Calculations on the homogeneous gas-phase protolytic reaction between HfF4 and CH3CH2OH producing Hf(CH3CH2O)F3 and HF with CCSD(T)//ωB97X-D3(BJ) (remark: the same calculation in ωB97M-V missed its lab check on transition metals' reaction enthalpies) yield a ΔHr(T = 298 K) of 22.3 kJ mol⁻¹.

With r2SCAN-D4//ωB97X-D3(BJ), we obtain for the gas-phase abstraction Ir(acac)3 + H → Ir(CH3C(O)CHC(CH2)O)(acac)2 + H2 (acac: acetylacetonate) (remark: the same calculation in ωB97M-V missed its lab check on transition metals' reaction enthalpies) a ΔHr(T = 298 K) of -62.2 kJ mol⁻¹.

With PBE0-D3(BJ)//ωB97X-D3(BJ), we obtain for the gas-phase protonolysis WOCl4 + HN(CH3)2 → WO(N(CH3)2)Cl3 + HCl (remark: the same calculation in ωB97M-V missed its lab check on transition metals' reaction enthalpies) a ΔHr(T = 298 K) of -25.2 kJ mol⁻¹.

With ωB97M-V//ωB97X-D3(BJ), we obtain for the homogeneous gas-phase protolytic reaction between Al(C2H5)I2 and HI producing AlI3 and C2H6 a ΔHr(T = 298 K) of -133.1 kJ mol⁻¹, a molar Gibbs energy change on reaction at 100 °C and a pressure of 1 bar of -127.5 kJ mol⁻¹, a molar Gibbs energy change on reaction at 200 °C and a pressure of 1 bar of -126.0 kJ mol⁻¹, a molar Gibbs energy change on reaction at 300 °C and a pressure of 1 bar of -124.3 kJ mol⁻¹ and a molar Gibbs energy change on reaction at 400 °C and a pressure of 1 bar of -122.4 kJ mol⁻¹.

With PBE0-D3(BJ)//ωB97X-D3(BJ), we obtain for the homogeneous gas-phase protolytic reaction between TiFI3 and HI producing TiI4 and HF (remark: the same calculation in ωB97M-V missed its lab check on transition metals' reaction enthalpies) a ΔHr(T = 298 K) of 23.5 kJ mol⁻¹.

Calculations on the gas-phase ligand exchange between Hf(N(CH3)2)4 and BCl3 giving Hf(N(CH3)2)3Cl and BCl2N(CH3)2 with r2SCAN-D4//ωB97X-D3(BJ) (remark: not checked against measurements) yield a ΔHr(T = 298 K) of -183.2 kJ mol⁻¹.

With ωB97M-V//ωB97X-D3(BJ), we obtain for the gas-phase abstraction TaH3Cp2 + NH2 → TaH2Cp2 + NH3 (remark: this method missed its lab check on transition metals' reaction enthalpies; strong spin-orbit coupling is left out) a ΔHr(T = 298 K) of -188.1 kJ mol⁻¹, a molar Gibbs energy change on reaction at 100 °C and a pressure of 1 bar of -190.0 kJ mol⁻¹, a molar Gibbs energy change on reaction at 200 °C and a pressure of 1 bar of -190.3 kJ mol⁻¹, a molar Gibbs energy change on reaction at 300 °C and a pressure of 1 bar of -190.5 kJ mol⁻¹ and a molar Gibbs energy change on reaction at 400 °C and a pressure of 1 bar of -190.6 kJ mol⁻¹.

Calculations on the homogeneous gas-phase protolytic reaction between MoCl2I2 and HI producing MoClI3 and HCl with ωB97M-V//ωB97X-D3(BJ) (remark: this method missed its lab check on transition metals' reaction enthalpies) yield a ΔHr(T = 298 K) of -3.5 kJ mol⁻¹, a molar Gibbs energy change on reaction at 100 °C and a pressure of 1 bar of 0.3 kJ mol⁻¹, a molar Gibbs energy change on reaction at 200 °C and a pressure of 1 bar of 1.5 kJ mol⁻¹, a molar Gibbs energy change on reaction at 300 °C and a pressure of 1 bar of 2.8 kJ mol⁻¹ and a molar Gibbs energy change on reaction at 400 °C and a pressure of 1 bar of 4.1 kJ mol⁻¹.